Calculated properties

Sr3PN (Pm-3m); r2SCAN+rVV10 shifted to the HSE06 gap; absorption coefficient at 589 nm from direct transitions 2.9 per μm; photovoltaic efficiency limit of a 0.5 μm film from direct optical transitions 24.4 %
Fr2TlAlH6 (Fm-3m); r2SCAN shifted to the HSE06 gap; absorption coefficient at 589 nm from direct transitions 0.00 per μm; photovoltaic efficiency limit of a 0.5 μm film from direct optical transitions 4.7 %
CuAl5Te8 (F-43m); r2SCAN shifted to the HSE06 gap+SOC; absorption coefficient at 589 nm from direct transitions 5.4 per μm; photovoltaic efficiency limit of a 0.5 μm film from direct optical transitions 19.6 %
half-Heusler HfRhSb (F-43m); r2SCAN shifted to the HSE06 gap; absorption coefficient at 589 nm from direct transitions 0.00 per μm; photovoltaic efficiency limit of a 0.5 μm film from direct optical transitions 11.6 %
LiTiNiAl (F-43m); r2SCAN shifted to the HSE06 gap; absorption coefficient at 589 nm from direct transitions 62 per μm; photovoltaic efficiency limit of a 0.5 μm film from direct optical transitions 20.6 %
CuAlCr4S8 (F-43m); r2SCAN shifted to the HSE06 gap; absorption coefficient at 589 nm from direct transitions 0.00 per μm; photovoltaic efficiency limit of a 0.5 μm film from direct optical transitions 17.2 %
filled skutterudite UFe4P12; r2SCAN shifted to the HSE06 gap; absorption coefficient at 589 nm from direct transitions 11 per μm; photovoltaic efficiency limit of a 0.5 μm film from direct optical transitions 22.6 %
NbCoSn (F-43m); r2SCAN shifted to the HSE06 gap; absorption coefficient at 589 nm from direct transitions 24 per μm; photovoltaic efficiency limit of a 0.5 μm film from direct optical transitions 23.6 %
Cu6ZrWS8 (F-43m); r2SCAN shifted to the HSE06 gap; absorption coefficient at 589 nm from direct transitions 0.00 per μm; photovoltaic efficiency limit of a 0.5 μm film from direct optical transitions 10.6 %
InVF3 (Pm-3m); r2SCAN+U shifted to the HSE06 gap; absorption coefficient at 589 nm from direct transitions 0.00 per μm; photovoltaic efficiency limit of a 0.5 μm film from direct optical transitions 4.6 %
full-Heusler Sr2AuBi; r2SCAN shifted to the HSE06 gap+SOC; absorption coefficient at 589 nm from direct transitions 65 per μm; photovoltaic efficiency limit of a 0.5 μm film from direct optical transitions 6.0 %
Sr6PaO8 (Fm-3m); r2SCAN shifted to the HSE06 gap; absorption coefficient at 589 nm from direct transitions 5.5 per μm; photovoltaic efficiency limit of a 0.5 μm film from direct optical transitions 32.9 %
ZnRh5S8 (F-43m); r2SCAN shifted to the HSE06 gap; absorption coefficient at 589 nm from direct transitions 34 per μm; photovoltaic efficiency limit of a 0.5 μm film from direct optical transitions 18.9 %
half-Heusler YPdSb (F-43m); r2SCAN shifted to the HSE06 gap; absorption coefficient at 589 nm from direct transitions 31 per μm; photovoltaic efficiency limit of a 0.5 μm film from direct optical transitions 5.6 %
Sr4GeAs4 (P-43n); r2SCAN+rVV10 shifted to the HSE06 gap; absorption coefficient at 589 nm from direct transitions 9.6 per μm; photovoltaic efficiency limit of a 0.5 μm film from direct optical transitions 22.0 %
CoPS (P213); r2SCAN shifted to the HSE06 gap; absorption coefficient at 589 nm from direct transitions 0.00 per μm; photovoltaic efficiency limit of a 0.5 μm film from direct optical transitions 10.7 %